Calculated properties

optB88-vdW//r2SCAN+rVV10 gives the reaction MoO2Cl2 → MoOCl2* + O* at a full inhibitor layer of N,N-dimethylaniline (bound by PhNMe2 → C8H10N* + ½ H2; 2.0 per nm²) on bare Mo(110) slab (in-plane cell area 1.54 nm²) (remark: not checked against measurements) an energy of the adsorbed products relative to the separated reactants of -2.28 eV.
rev-vdW-DF2 predicts that the reaction CH3CH2NHCH3* → CH3CHNHCH3* + H* on Ru(10-15) (remark: not checked against measurements) has a reaction energy for separately adsorbed reactants and products of -0.42 eV.